Na3SbO3 [I-43m] by DFT-r2SCAN → modulus of elasticity in shear 33 GPa, Young's modulus (Y) 79 GPa
SrPt2Si2 [P4/nmm] by DFT-r2SCAN → modulus of elasticity in shear 42 GPa, Young's modulus (Y) 114 GPa
CsSc17Hf5Se24S12 [#1] by r2SCAN+rVV10 → modulus of elasticity in shear 33 GPa, Young's modulus (Y) 80 GPa
GaV5F24 [#2] by r2SCAN+rVV10 → modulus of elasticity in shear 22 GPa, Young's modulus (Y) 51 GPa
K2Cu2TiS4 [#132] by DFT-r2SCAN → modulus of elasticity in shear 20 GPa, Young's modulus (Y) 50 GPa
K6Li3Al3Sb2As4 [C222] by r2SCAN+rVV10 → modulus of elasticity in shear 20 GPa, Young's modulus (Y) 49 GPa
SnGeAs2 [#12] by r2SCAN+rVV10 → modulus of elasticity in shear 23 GPa, Young's modulus (Y) 57 GPa
La3IrIn5 [#189] by DFT-r2SCAN → modulus of elasticity in shear 38 GPa, Young's modulus (Y) 96 GPa
DyMgNi4 [#216] by DFT-r2SCAN → modulus of elasticity in shear 64 GPa, Young's modulus (Y) 166 GPa
Ca4Ni3O10 [#14] by DFT-r2SCAN → modulus of elasticity in shear 59 GPa, Young's modulus (Y) 154 GPa
Co6InSnC2 [#225] by DFT-r2SCAN → modulus of elasticity in shear 106 GPa, Young's modulus (Y) 270 GPa
Al2Ge3O9 [#2] by DFT-r2SCAN → modulus of elasticity in shear 140 GPa, Young's modulus (Y) 351 GPa
Ba3O2 [I41md] by r2SCAN+rVV10 → modulus of elasticity in shear 7 GPa, Young's modulus (Y) 19 GPa
TaOBr3 [#12] by r2SCAN+rVV10 → modulus of elasticity in shear 17 GPa, Young's modulus (Y) 41 GPa
In4As3Se [#121] by r2SCAN+rVV10 → modulus of elasticity in shear 11 GPa, Young's modulus (Y) 32 GPa
Zn2Mn3O8 [#166] by r2SCAN+U → modulus of elasticity in shear 58 GPa, Young's modulus (Y) 155 GPa
Bi2Mg8O11 [#5] by r2SCAN+U → modulus of elasticity in shear 71 GPa, Young's modulus (Y) 170 GPa
Tl3Ru4O14 [C2] by DFT-r2SCAN → modulus of elasticity in shear 78 GPa, Young's modulus (Y) 198 GPa
Rb4Y2CdHfO8 [P312] by r2SCAN+rVV10 → modulus of elasticity in shear 48 GPa, Young's modulus (Y) 124 GPa
1T-PtTe2 by r2SCAN+rVV10 → modulus of elasticity in shear 35 GPa, Young's modulus (Y) 87 GPa
Sr2Ag7Se6 [#162] by DFT-r2SCAN → modulus of elasticity in shear 14 GPa, Young's modulus (Y) 39 GPa
Li9NiCo5Si5O20 [Pc] by r2SCAN+U → modulus of elasticity in shear 47 GPa, Young's modulus (Y) 122 GPa
TaIrSi [#62] by DFT-r2SCAN → modulus of elasticity in shear 139 GPa, Young's modulus (Y) 358 GPa
La16TbIr15O48 [#2] by DFT-r2SCAN → modulus of elasticity in shear 55 GPa, Young's modulus (Y) 150 GPa